| Compound | Space group | Case | Method | Mass density [g/cm3] | measured |
|---|---|---|---|---|---|
| LiGaO2 | Cmc21 | no spin | r2SCAN+U | 5.01 | LiGaO2 (orthorhombic, class 2mm, Pna21): density = 4.19 g/cm³ |